Computed values

With r2SCAN+rVV10, we obtain for orthorhombic cesium praseodymium silver telluride (CsPr2Ag3Te5) (space group Cmcm, no. 63) an electron occupation of the 5p subshell per cesium atom of 6.0, a centroid of the occupied Cs 5p PDOS (E_VBM = 0) of -8.60 eV, an electron occupation of the 4d subshell per silver atom of 9.9, a centroid of the occupied Ag 4d PDOS (E_VBM = 0) of -4.24 eV, an electron occupation of the 5d subshell per praseodymium atom of 2.0 and an electron occupation of the 5s subshell per tellurium atom of 1.8.
Calculations on triclinic PS5Cl (space group P1, no. 1) with r2SCAN+rVV10 shifted to the HSE06 gap yield a refractive index extrapolated to infinite wavelength of 2.16, a clamped-ion dielectric permittivity ε(∞) of 4.65, a refractive index at a wavelength of 589 nm of 2.26, a double refraction at long wavelengths of 0.427, a birefringence at 589 nm of 0.512 and a constringence of 15.
With r²SCAN, we obtain for Y2Co3Si5 (space group C2/c) an average Y Bader charge of 1.67 e, an average Co Bader charge of -0.77 e and an average Si Bader charge of -0.20 e.
Calculations on rhombohedral CoIn(BO3)2 (space group R-3, no. 148) with r2SCAN+U yield an effective mass of electrons of 6.20 m_e.
With r²SCAN, we obtain for Ag3Al2F9 (space group R-3c) a m_e* in the ab plane of 0.50 m_e and a conduction-band effective mass along c of 0.53 m_e.
With r²SCAN, we obtain for rhombohedral thallium barium molybdenum oxide (Tl2BaMo2O8) (space group R-3m, no. 166) an elastic stiffness constant C11 of 48.0 GPa, an elastic stiffness constant C12 of 37.6 GPa, an elastic stiffness constant C13 of 32.9 GPa, an elastic stiffness constant C33 of 82.8 GPa, an elastic stiffness constant C44 of 9.8 GPa and an elastic stiffness constant C14 of 3.5 GPa.
Calculations on hexagonal intermetallic Y3Mg3NiPt2 (space group P-62m, no. 189) with r²SCAN yield a bulk elastic modulus of 85 GPa.
With r²SCAN, we obtain for TiNi5Al2 (space group I4/mmm) an atomic volume of 11.6 Å³/atom.
Calculations on rhombohedral intermetallic Ca2Y2Zn3 (space group R-3m, no. 166) with r²SCAN yield a width of the photon-energy range with hyperbolic dispersion of 0.00 eV and an absorptive part ε_2 of the interband dielectric function averaged from 800 to 2500 nm of 35.
Calculations on triclinic ZnInGaTeSe3 (space group P1, no. 1) with r2SCAN+rVV10 yield an elastic stiffness constant C44 of 32.3 GPa, an elastic stiffness constant C55 of 31.8 GPa, an elastic stiffness constant C66 of 28.2 GPa, an elastic stiffness constant C14 of -0.1 GPa, an elastic stiffness constant C15 of -4.4 GPa and an elastic stiffness constant C16 of 2.3 GPa.
Calculations on tetragonal barium magnesium germanide (BaMg2Ge) (space group P4/nmm, no. 129) with r²SCAN (remark: elastically unstable) yield a density of 3.75 g/cm3.
Calculations on SrPd2GaAl (space group P4/nmm) with r²SCAN yield a shortest Pd–Al distance of 2.53 Å, a shortest Pd–Ga distance of 2.58 Å and a shortest Sr–Pd distance of 3.33 Å.
Calculations on orthorhombic intermetallic Pd3Pt2Zn (space group Cmmm, no. 65) with r²SCAN yield a ρλ along the worst axis of 11.6 ×10⁻¹⁶ Ω m².
Calculations on cubic titanium iridium nitride (Ti3IrN) (space group Pm-3m, no. 221) with r²SCAN yield a density of states at the Fermi energy including spin-orbit interaction of 0.63 per eV per atom and a cohesive energy per atom with spin-orbit coupling (SOC) of 6.25 eV atom⁻¹.
With r²SCAN, we obtain for tetragonal intermetallic Fe4NiPd15 (space group P4/mmm, no. 123) a PDOS(E_F) of iron 3d orbitals per eV per atom of Fe of 0.39, a PDOS(E_F) of nickel 3d orbitals per eV per atom of Ni of 1.44 and a PDOS(E_F) of palladium 4d orbitals per eV per atom of Pd of 0.53.
With r2SCAN+U, we obtain for monoclinic sodium lithium chromium fluoride (Na2LiCrF6) (space group P21/c, no. 14) an effective density of states for holes at T = 300 K of 5.8e+20 cm^-3, a VB1–VB2 splitting in the spin channel of the VBM of 0.00 eV and a separation of the valence-band edges of the two spin channels of 2.38 eV.
With HSE06, we obtain for rhombohedral lithium manganese tin oxide (Li2MnSn3O8) (space group R-3m, no. 166) a largest unsigned sphere-projected magnetic moment among manganese sites of 4.28 Bohr magnetons.
Calculations on monoclinic cesium lanthanum vanadium selenide (CsLaVSe4) (space group P21/m, no. 11) with r2SCAN+rVV10 yield a calculated energy band gap of 0.24 eV.
Calculations on hexagonal Rb2S2 (rubidium disulfide) (space group P-62m, no. 189) with r2SCAN+rVV10 yield a m_e* in the ab plane of 1.4 m_e and a conduction-band effective mass along c of 0.24 m_e.
With r²SCAN, we obtain for cubic intermetallic Ba2Mg6CuZn (space group Fm-3m, no. 225) an electron occupation of the 5p subshell per barium atom of 6.0, a mean energy of the filled barium 5p states measured from the Fermi level of -14.24 eV, an electron occupation of the 3d subshell per copper atom of 9.9, a mean energy of the filled copper 3d states measured from the Fermi level of -3.57 eV, an electron occupation of the 3d subshell per zinc atom of 10 and a mean energy of the filled zinc 3d states measured from the Fermi level of -7.65 eV.
With r²SCAN, we obtain for tetragonal scandium silver antimonide (ScAg2Sb) (space group P4/mmm, no. 123) a ρλ along the worst axis of 39.5 ×10⁻¹⁶ Ω m².
Calculations on cubic intermetallic TiRuRhSn (space group F-43m, no. 216) with r²SCAN yield a CIELAB lightness L* of 76, an a* value of 2, a b* value of -5 and a C* value in CIELAB color space of 6.
With r²SCAN, we obtain for hexagonal SrRh6SiBi3 (space group P-6m2, no. 187) a shortest Rh–Si distance of 2.44 Å, a shortest Rh–Bi distance of 2.71 Å and a shortest Sr–Bi distance of 3.23 Å.
Calculations on LiBiSnCl6 (space group P-31c) with HSE06 yield a calculated smallest direct band-gap energy E_g,dir of 3.34 eV, a bandgap calculated with spin–orbit coupling (SOC) of 2.28 eV and a calculated lowest direct energy gap with spin–orbit effects of 2.28 eV.
With r2SCAN+rVV10, we obtain for orthorhombic LaTe2 (lanthanum ditelluride) (space group Immm, no. 71) a Bader volume averaged over La sites of 23.0 Å^3 and a Bader volume averaged over Te sites of 41.5 Å^3.
With r²SCAN, we obtain for orthorhombic intermetallic La6Pt4Sn (space group Cmcm, no. 63) a total magnetic moment per atom of 0.05 μB/atom.
With r²SCAN, we obtain for monoclinic intermetallic Mn4FeGa (space group C2/m, no. 12) an elastic stiffness constant C11 of 186 GPa, an elastic stiffness constant C12 of 72.8 GPa, an elastic stiffness constant C13 of 41.3 GPa, an elastic stiffness constant C22 of 133 GPa, an elastic stiffness constant C23 of 86.3 GPa and an elastic stiffness constant C33 of 169 GPa.
With r2SCAN+rVV10, we obtain for Rb2Al2P2S9 (space group Pmn21) an effective mass of electrons of 1.50 m_e.
With r²SCAN, we obtain for tetragonal hafnium aluminum germanide (HfAl2Ge) (space group I4/mmm, no. 139) an unscreened free-carrier plasma energy ħω_p of 5.05 eV, a minimum unscreened ħω_p over polarizations of 4.74 eV, an energy of the lowest-lying plasmon of 17.80 eV, a solar absorptance of an opaque sample of 41 %, a T_lum (film thickness 10 nm) of 12 % and a width of the photon-energy range with hyperbolic dispersion of 0.00 eV.
Calculations on triclinic C11H18N2O2 (space group P-1, no. 2) with r2SCAN+rVV10 yield a K/μ of 1.81, a longitudinal speed of sound of 3.96 km s⁻¹, a transverse elastic wave velocity v_t of 2.23 km s⁻¹, a mean acoustic wave velocity of 2.48 km s⁻¹, a T_D of 371 K and a κ_min of 1.2 W m⁻¹ K⁻¹.
With r2SCAN+rVV10 shifted to the HSE06 gap, we obtain for trigonal potassium sodium plutonium chloride (KNaPuCl6) (space group P-31c, no. 163) a refractive index extrapolated to infinite wavelength of 1.68, a clamped-ion dielectric permittivity ε(∞) of 2.81, a refractive index at a wavelength of 589 nm of 1.71, a double refraction at long wavelengths of 0.039, a birefringence at 589 nm of 0.048 and a constringence of 25.
With r²SCAN, we obtain for hexagonal scandium rhodium indium silicide (Sc3RhIn3Si2) (space group P-62m, no. 189) an electron occupation of the 3d subshell per scandium atom of 1.9, a mean energy of the filled scandium 3d states measured from the Fermi level of -2.18 eV, an electron occupation of the 4d subshell per rhodium atom of 8.4, a mean energy of the filled rhodium 4d states measured from the Fermi level of -2.82 eV, an electron occupation of the 5s subshell per indium atom of 1.0 and a mean energy of the filled indium 5s states measured from the Fermi level of -6.92 eV.